PBEsol gives interstitial Co diffusion in anatase (TiO2) (path: the lowest for long-range travel, charge +3) (remark: a rival form or path lies close; not checked against measurements) a migration volume (positive if pressure raises the barrier) of 1.5 Å3.

HSE06 predicts that Co migration by the interstitial mechanism in hexagonal La2O3 [P-3m1] (path: the lowest for long-range travel within one plane, charge 0) (remark: a rival form or path lies close; not checked against measurements) has a migration volume (positive if pressure raises the barrier) of -4.5 Å3.

HSE06 predicts that migration of the As_N–V_N pair in AlN (path: the lowest for long-range travel within one plane, charge +1) (remark: a rival form or path lies close; not checked against measurements) has a migration volume (positive if pressure raises the barrier) of 4.9 Å3, a strain derivative of the migration barrier for biaxial strain in the (001) plane (tensile positive) of -16 meV/%, a (∂Em/∂ε)_min over orientations, uniaxial stress along [100], tension positive of -47 meV/% and a highest change in migration barrier per unit tensile strain over all orientations, uniaxial stress along [100] of 59 meV/%.

HSE06 gives interstitial Co diffusion in zinc-blende SiGe (an ordered alloy, path: the lowest for long-range travel, charge +1) (remark: a rival form or path lies close; not checked against measurements) a migration volume (positive if pressure raises the barrier) of 4.3 Å3, a strain derivative of the migration barrier for biaxial strain in the (001) plane (tensile positive), minimum over orientations of -33 meV/%, a biaxial strain sensitivity of the activation energy for migration, (001) plane, tension positive, signed maximum over orientations of -28 meV/%, a (∂Em/∂ε)_min over orientations, uniaxial stress along [110], tension positive of -23 meV/% and a highest change in migration barrier per unit tensile strain over all orientations, uniaxial stress along [110] of -3 meV/%.

HSE06 gives P migration by the vacancy mechanism in CuAu-I ordered InGaAs2 [P-4m2] (an ordered alloy, path: the lowest for long-range travel within one plane, on As's site, paired with a vacancy of As, charge +1) (remark: a rival form or path lies close; not checked against measurements) a migration volume (positive if pressure raises the barrier) of 14.9 Å3, a strain derivative of the migration barrier for biaxial strain in the (001) plane (tensile positive) of -132 meV/%, a minimum strain derivative of the migration barrier over orientations, for tensile strain under uniaxial stress along [100] of the tetragonal cell of -80 meV/% and a maximum strain derivative of the migration barrier over orientations, for tensile strain under uniaxial stress along [100] of the tetragonal cell of -49 meV/%.

r2SCAN predicts that interstitial C diffusion in HfSiO4 [I41/amd] (path: the lowest for long-range travel along one line, charge -2) (remark: a rival form or path lies close; not checked against measurements) has a migration volume (positive if pressure raises the barrier) of -7.9 Å3, a strain derivative of the migration barrier for biaxial strain in the (001) plane (tensile positive) of 271 meV/%, a (∂Em/∂ε)_min over orientations, uniaxial stress along [100], tension positive of 61 meV/% and a highest change in migration barrier per unit tensile strain over all orientations, uniaxial stress along [100] of 195 meV/%.

HSE06 predicts that Ag migration by the interstitial mechanism in α-Al2O3 [R-3c] (path: the lowest for long-range travel within one plane, charge +1) (remark: a rival form or path lies close; not checked against measurements) has a migration volume (positive if pressure raises the barrier) of -0.4 Å3, a strain derivative of the migration barrier for biaxial strain in the (001) plane (tensile positive) of -33 meV/%, a (∂Em/∂ε)_min over orientations, uniaxial stress along [100], tension positive of -98 meV/% and a highest change in migration barrier per unit tensile strain over all orientations, uniaxial stress along [100] of 79 meV/%.

r2SCAN gives migration of the B_In–V_In pair in InP (path: the lowest for long-range travel, charge -3) (remark: this method missed its lab check) a migration volume (positive if pressure raises the barrier) of 17.3 Å3, a strain derivative of the migration barrier for biaxial strain in the (001) plane (tensile positive), minimum over orientations of -89 meV/%, a biaxial strain sensitivity of the activation energy for migration, (001) plane, tension positive, signed maximum over orientations of -44 meV/%, a (∂Em/∂ε)_min over orientations, uniaxial stress along [110], tension positive of -71 meV/% and a highest change in migration barrier per unit tensile strain over all orientations, uniaxial stress along [110] of 20 meV/%.

PBEsol predicts that interstitial Au diffusion in diamond (C) (path: the lowest for long-range travel, charge +1) (remark: the same calculation in r2SCAN missed its lab check) has a migration volume (positive if pressure raises the barrier) of 0.7 Å3, a strain derivative of the migration barrier for biaxial strain in the (001) plane (tensile positive), minimum over orientations of -145 meV/%, a biaxial strain sensitivity of the activation energy for migration, (001) plane, tension positive, signed maximum over orientations of 151 meV/%, a (∂Em/∂ε)_min over orientations, uniaxial stress along [110], tension positive of -151 meV/% and a highest change in migration barrier per unit tensile strain over all orientations, uniaxial stress along [110] of 300 meV/%.

r2SCAN gives interstitial P diffusion in beta-SiC (path: the lowest for long-range travel, charge +1) (remark: a change of spin could lower the barrier; a rival form or path lies close; not checked against measurements) a migration volume (positive if pressure raises the barrier) of -6.1 Å3, a strain derivative of the migration barrier for biaxial strain in the (001) plane (tensile positive), minimum over orientations of 59 meV/%, a biaxial strain sensitivity of the activation energy for migration, (001) plane, tension positive, signed maximum over orientations of 163 meV/%, a (∂Em/∂ε)_min over orientations, uniaxial stress along [110], tension positive of -39 meV/% and a highest change in migration barrier per unit tensile strain over all orientations, uniaxial stress along [110] of 161 meV/%.

DD-r²SCAN gives migration of the Al_Si–V_Si pair in Si (path: the lowest for long-range travel, charge 0) (remark: the same calculation in r2SCAN missed its lab check) a migration volume (positive if pressure raises the barrier) of 3.0 Å3, a strain derivative of the migration barrier for biaxial strain in the (001) plane (tensile positive), minimum over orientations of -41 meV/%, a biaxial strain sensitivity of the activation energy for migration, (001) plane, tension positive, signed maximum over orientations of -2 meV/%, a (∂Em/∂ε)_min over orientations, uniaxial stress along [110], tension positive of -95 meV/% and a highest change in migration barrier per unit tensile strain over all orientations, uniaxial stress along [110] of 66 meV/%.

r2SCAN gives interstitial N diffusion in ZnGaInO4 [P2/m] (with its cations ordered, path: the lowest for long-range travel along one line, charge +3) (remark: a rival form or path lies close; not checked against measurements) a migration volume (positive if pressure raises the barrier) of -3.2 Å3, a strain derivative of the migration barrier for biaxial strain in the (001) plane (tensile positive) of 84 meV/% and a strain derivative of the migration barrier for uniaxial stress along [100] (tensile strain positive) of 62 meV/%.

r2SCAN gives Ga migration by the vacancy mechanism in MgO [Fm-3m] (path: the lowest for long-range travel, on Mg's site, paired with a vacancy of Mg, charge -1) (remark: a rival form or path lies close; not checked against measurements) a migration volume (positive if pressure raises the barrier) of 4.0 Å3, a strain derivative of the migration barrier for biaxial strain in the (001) plane (tensile positive), minimum over orientations of -122 meV/%, a biaxial strain sensitivity of the activation energy for migration, (001) plane, tension positive, signed maximum over orientations of -24 meV/%, a (∂Em/∂ε)_min over orientations, uniaxial stress along [110], tension positive of -148 meV/% and a highest change in migration barrier per unit tensile strain over all orientations, uniaxial stress along [110] of 32 meV/%.

r2SCAN gives interstitial C diffusion in WC-type TaN (path: the lowest for long-range travel) (remark: a rival form or path lies close; not checked against measurements) a migration volume (positive if pressure raises the barrier) of -1.1 Å3, a strain derivative of the migration barrier for biaxial strain in the (001) plane (tensile positive) of -156 meV/%, a (∂Em/∂ε)_min over orientations, uniaxial stress along [100], tension positive of -126 meV/% and a highest change in migration barrier per unit tensile strain over all orientations, uniaxial stress along [100] of -20 meV/%.

r2SCAN gives interstitial Sn diffusion in monoclinic HfO2 (path: the lowest for long-range travel within one plane, charge +4) (remark: a rival form or path lies close; not checked against measurements) a migration volume (positive if pressure raises the barrier) of 8.9 Å3, a strain derivative of the migration barrier for biaxial strain in the (001) plane (tensile positive) of -113 meV/% and a strain derivative of the migration barrier for uniaxial stress along [100] (tensile strain positive) of -94 meV/%.

r2SCAN predicts that Al migration by the interstitial mechanism in zinc-blende GaAs [F-43m] (path: the lowest for long-range travel, charge +3) (remark: this method missed its lab check) has a migration volume (positive if pressure raises the barrier) of 0.4 Å3, a strain derivative of the migration barrier for biaxial strain in the (001) plane (tensile positive) of -2 meV/%, a (∂Em/∂ε)_min over orientations, uniaxial stress along [110], tension positive of -5 meV/% and a highest change in migration barrier per unit tensile strain over all orientations, uniaxial stress along [110] of 3 meV/%.

r2SCAN predicts that interstitial C diffusion in Cu (path: the lowest for long-range travel) (remark: the same calculation in PBEsol missed its lab check) has a migration volume (positive if pressure raises the barrier) of 1.7 Å3, a strain derivative of the migration barrier for biaxial strain in the (111) plane (tensile positive), minimum over orientations of -117 meV/%, a biaxial strain sensitivity of the activation energy for migration, (111) plane, tension positive, signed maximum over orientations of 72 meV/%, a (∂Em/∂ε)_min over orientations, uniaxial stress along [100], tension positive of -35 meV/% and a highest change in migration barrier per unit tensile strain over all orientations, uniaxial stress along [100] of 61 meV/%.

r2SCAN gives Cl migration by the interstitial mechanism in diamond-cubic Ge [Fd-3m] (path: the lowest for long-range travel, charge +1) (remark: a rival form or path lies close; this method missed its lab check) a migration volume (positive if pressure raises the barrier) of 3.5 Å3, a strain derivative of the migration barrier for biaxial strain in the (001) plane (tensile positive), minimum over orientations of -42 meV/%, a biaxial strain sensitivity of the activation energy for migration, (001) plane, tension positive, signed maximum over orientations of 24 meV/%, a (∂Em/∂ε)_min over orientations, uniaxial stress along [110], tension positive of -61 meV/% and a highest change in migration barrier per unit tensile strain over all orientations, uniaxial stress along [110] of 39 meV/%.

RPBE predicts that migration of the Pt_Ti–V_Ti pair in C54 TiSi2 [Fddd] (path: the lowest for long-range travel along one line) (remark: a rival form or path lies close; not checked against measurements) has a migration volume (positive if pressure raises the barrier) of 9.7 Å3, a strain derivative of the migration barrier for biaxial strain in the (001) plane (tensile positive) of -130 meV/% and a strain derivative of the migration barrier for uniaxial stress along [100] (tensile strain positive) of -66 meV/%.

RPBE predicts that migration of the Si_Al–V_Al pair in Al (path: the lowest for long-range travel) (remark: a rival form or path lies close; the same calculation in PBEsol missed its lab check) has a migration volume (positive if pressure raises the barrier) of 3.3 Å3, a strain derivative of the migration barrier for biaxial strain in the (111) plane (tensile positive), minimum over orientations of -21 meV/%, a biaxial strain sensitivity of the activation energy for migration, (111) plane, tension positive, signed maximum over orientations of -4 meV/%, a (∂Em/∂ε)_min over orientations, uniaxial stress along [100], tension positive of -34 meV/% and a highest change in migration barrier per unit tensile strain over all orientations, uniaxial stress along [100] of 10 meV/%.

HSE06 predicts that interstitial N diffusion in c-In2O3 (path: the lowest for long-range travel, charge +3) (remark: a rival form or path lies close; not checked against measurements) has a migration volume (positive if pressure raises the barrier) of -3.2 Å3, a strain derivative of the migration barrier for biaxial strain in the (001) plane (tensile positive), minimum over orientations of 14 meV/%, a biaxial strain sensitivity of the activation energy for migration, (001) plane, tension positive, signed maximum over orientations of 48 meV/%, a (∂Em/∂ε)_min over orientations, uniaxial stress along [110], tension positive of -42 meV/% and a highest change in migration barrier per unit tensile strain over all orientations, uniaxial stress along [110] of 75 meV/%.

PBEsol gives migration of the Mn_Mo–V_Mo pair in Mo (path: the lowest for long-range travel) (remark: a rival form or path lies close; this method missed its lab check) a migration volume (positive if pressure raises the barrier) of -1.0 Å3, a strain derivative of the migration barrier for biaxial strain in the (110) plane (tensile positive), minimum over orientations of -30 meV/%, a biaxial strain sensitivity of the activation energy for migration, (110) plane, tension positive, signed maximum over orientations of 61 meV/%, a (∂Em/∂ε)_min over orientations, uniaxial stress along [100], tension positive of 2 meV/% and a highest change in migration barrier per unit tensile strain over all orientations, uniaxial stress along [100] of 12 meV/%.

HSE06 gives Ag migration by the interstitial mechanism in wurtzite ZnO [P63mc] (path: the lowest for long-range travel within one plane, charge +1) (remark: a rival form or path lies close; not checked against measurements) a migration volume (positive if pressure raises the barrier) of 2.9 Å3, a strain derivative of the migration barrier for biaxial strain in the (001) plane (tensile positive) of -40 meV/% and a strain derivative of the migration barrier for uniaxial stress along [100] (tensile strain positive) of -11 meV/%.

HSE06 gives interstitial P diffusion in AlAs (path: the lowest for long-range travel, charge +1) (remark: a rival form or path lies close; a doubtful electronic state; not checked against measurements) a migration volume (positive if pressure raises the barrier) of 0.1 Å3, a strain derivative of the migration barrier for biaxial strain in the (001) plane (tensile positive), minimum over orientations of -18 meV/%, a biaxial strain sensitivity of the activation energy for migration, (001) plane, tension positive, signed maximum over orientations of 8 meV/%, a (∂Em/∂ε)_min over orientations, uniaxial stress along [110], tension positive of -67 meV/% and a highest change in migration barrier per unit tensile strain over all orientations, uniaxial stress along [110] of 49 meV/%.

RPBE predicts that V migration by the vacancy mechanism in hcp Ru [P63/mmc] (path: the lowest for long-range travel, on Ru's site, paired with a vacancy of Ru) (remark: a rival form or path lies close; the same calculation in PBEsol missed its lab check) has a migration volume (positive if pressure raises the barrier) of 2.2 Å3, a strain derivative of the migration barrier for biaxial strain in the (001) plane (tensile positive) of -63 meV/%, a (∂Em/∂ε)_min over orientations, uniaxial stress along [100], tension positive of -55 meV/% and a highest change in migration barrier per unit tensile strain over all orientations, uniaxial stress along [100] of 19 meV/%.

PBEsol gives migration of the Cl_O–V_O pair in monoclinic ZrO2 [P21/c] (path: the lowest for long-range travel within one plane, charge +1) (remark: a rival form or path lies close; not checked against measurements) a migration volume (positive if pressure raises the barrier) of 0.2 Å3, a strain derivative of the migration barrier for biaxial strain in the (001) plane (tensile positive) of -17 meV/% and a strain derivative of the migration barrier for uniaxial stress along [100] (tensile strain positive) of -17 meV/%.

r2SCAN predicts that interstitial Pt diffusion in ZrHfO4 [Pc] (an ordered alloy, path: the lowest for long-range travel along one line, charge 0) (remark: a rival form or path lies close; not checked against measurements) has a migration volume (positive if pressure raises the barrier) of 0.3 Å3, a strain derivative of the migration barrier for biaxial strain in the (001) plane (tensile positive) of -114 meV/% and a strain derivative of the migration barrier for uniaxial stress along [100] (tensile strain positive) of -81 meV/%.

r2SCAN predicts that migration of the Cu_Be–V_Be pair in bromellite (BeO) (path: the lowest for long-range travel within one plane, charge -2) (remark: a rival form or path lies close; not checked against measurements) has a migration volume (positive if pressure raises the barrier) of 0.1 Å3.

DD-r²SCAN gives migration of the F_O–V_O pair in rutile GeO2 [P42/mnm] (path: the lowest for long-range travel, charge +1) (remark: a rival form or path lies close; not checked against measurements) a migration volume (positive if pressure raises the barrier) of 13.7 Å3, a strain derivative of the migration barrier for biaxial strain in the (001) plane (tensile positive) of -417 meV/% and a strain derivative of the migration barrier for uniaxial stress along [100] (tensile strain positive) of -109 meV/%.

RPBE gives F migration by the interstitial mechanism in Ni [Fm-3m] (path: the lowest for long-range travel) (remark: a loosely converged saddle; this method missed its lab check) a migration volume (positive if pressure raises the barrier) of -0.5 Å3, a strain derivative of the migration barrier for biaxial strain in the (111) plane (tensile positive), minimum over orientations of 7 meV/%, a biaxial strain sensitivity of the activation energy for migration, (111) plane, tension positive, signed maximum over orientations of 9 meV/% and a strain derivative of the migration barrier for uniaxial stress along [100] (tensile strain positive) of 2 meV/%.

RPBE gives Mg migration by the vacancy mechanism in Rh [Fm-3m] (path: the lowest for long-range travel, on Rh's site, paired with a vacancy of Rh) (remark: the same calculation in PBEsol missed its lab check) a migration volume (positive if pressure raises the barrier) of 3.0 Å3, a strain derivative of the migration barrier for biaxial strain in the (111) plane (tensile positive), minimum over orientations of -81 meV/%, a biaxial strain sensitivity of the activation energy for migration, (111) plane, tension positive, signed maximum over orientations of -53 meV/%, a (∂Em/∂ε)_min over orientations, uniaxial stress along [100], tension positive of -122 meV/% and a highest change in migration barrier per unit tensile strain over all orientations, uniaxial stress along [100] of 50 meV/%.

PBEsol gives interstitial C diffusion in rutile SnO2 (path: the lowest for long-range travel along one line, charge +4) (remark: a rival form or path lies close; not checked against measurements) a migration volume (positive if pressure raises the barrier) of -2.4 Å3, a strain derivative of the migration barrier for biaxial strain in the (001) plane (tensile positive) of 173 meV/%, a (∂Em/∂ε)_min over orientations, uniaxial stress along [100], tension positive of 25 meV/% and a highest change in migration barrier per unit tensile strain over all orientations, uniaxial stress along [100] of 43 meV/%.